First-principles data

We ran r2SCAN+U on ScWO4 [Cmmm] and found that its elastic constant C44 is 76.3 GPa, its elastic constant C55 is 141 GPa and its elastic constant C66 is 43.0 GPa.
When Sr2Bi2O5 [P2_1/c] is calculated with r2SCAN meta-GGA, the elastic constant C11 is 109 GPa, the elastic constant C12 is 49.3 GPa, the elastic constant C13 is 18.3 GPa, the elastic constant C22 is 128 GPa, the elastic constant C23 is 53.7 GPa and the elastic constant C33 is 93.8 GPa.
We ran r2SCAN meta-GGA on Na5Dy4Si4O16F [I-4] and found that its elastic constant C11 is 187 GPa, its elastic constant C12 is 87.1 GPa, its elastic constant C13 is 76.3 GPa, its elastic constant C33 is 222 GPa, its elastic constant C44 is 56.3 GPa and its elastic constant C66 is 50.3 GPa.
We ran r2SCAN+rVV10 on C10H18O4 [P-1] and found that its elastic constant C24 is -6.6 GPa, its elastic constant C25 is 2.9 GPa, its elastic constant C26 is -8.4 GPa, its elastic constant C34 is -3.9 GPa, its elastic constant C35 is 0.2 GPa and its elastic constant C36 is -3.0 GPa.
When Ti6Si2B [P-62m] is calculated with r2SCAN meta-GGA, the elastic constant C11 is 314 GPa, the elastic constant C12 is 80.5 GPa, the elastic constant C13 is 98.3 GPa, the elastic constant C33 is 242 GPa and the elastic constant C44 is 127 GPa.
When LaRhPdSi2 [I-4m2] is calculated with r2SCAN meta-GGA, the elastic constant C11 is 191 GPa, the elastic constant C12 is 74.8 GPa, the elastic constant C13 is 106 GPa, the elastic constant C33 is 193 GPa, the elastic constant C44 is 84.4 GPa and the elastic constant C66 is 11.3 GPa.
When BaFe2(SeO3)4 [P2/c] is calculated with r2SCAN+U, the elastic constant C44 is 25.8 GPa, the elastic constant C55 is 17.9 GPa, the elastic constant C66 is 24.3 GPa, the elastic constant C15 is 4.1 GPa, the elastic constant C25 is 0.0 GPa and the elastic constant C35 is 3.0 GPa.
When Zr5AgIn3 [P63/mcm] is calculated with r2SCAN meta-GGA, the elastic constant C11 is 192 GPa, the elastic constant C12 is 75.3 GPa, the elastic constant C13 is 48.7 GPa, the elastic constant C33 is 199 GPa and the elastic constant C44 is 43.7 GPa.